At the DFT-r2SCAN level, La2YAg6 in P6/mmm shows a width of hyperbolic range of 0.00 eV and a mean interband ε2 from 800 to 2500 nm of 40.
At the DFT-r2SCAN level, PaCr2B6 in Immm shows a width of hyperbolic range of 0.00 eV and a mean interband ε2 from 800 to 2500 nm of 43.
According to r2SCAN+U, LaMnO3 in R-3c has a width of hyperbolic range of 0.00 eV and a mean interband ε2 from 800 to 2500 nm of 3.9.
At the DFT-r2SCAN level, MgTaPt2 in Pmm2 shows a width of hyperbolic range of 0.00 eV and a mean interband ε2 from 800 to 2500 nm of 32.
At the DFT-r2SCAN level, CuAuZn5 in Imma shows a width of hyperbolic range of 0.00 eV and a mean interband ε2 from 800 to 2500 nm of 38.
According to r2SCAN+rVV10, AgGe5Te6 in C2/m has a width of hyperbolic range of 0.00 eV and a mean interband ε2 from 800 to 2500 nm of 48.
According to DFT-r2SCAN, Mg2AuAl3 in P63/mmc has a width of hyperbolic range of 0.00 eV and a mean interband ε2 from 800 to 2500 nm of 62.
According to DFT-r2SCAN, AgZn4Al5 in C2/m has a width of hyperbolic range of 0.00 eV and a mean interband ε2 from 800 to 2500 nm of 35.
According to DFT-r2SCAN, CaNi2Zn9 in P6/mmm has a width of hyperbolic range of 0.00 eV and a mean interband ε2 from 800 to 2500 nm of 44.
At the DFT-r2SCAN level, Y6CuSe3S2 in C2/m shows a width of hyperbolic range of 0.00 eV and a mean interband ε2 from 800 to 2500 nm of 27.
At the DFT-r2SCAN level, Sc6MgPt5 in Immm shows a width of hyperbolic range of 0.00 eV and a mean interband ε2 from 800 to 2500 nm of 43.
According to DFT-r2SCAN, Pt2AuB in R-3m has a width of hyperbolic range of 0.38 eV and a mean interband ε2 from 800 to 2500 nm of 21.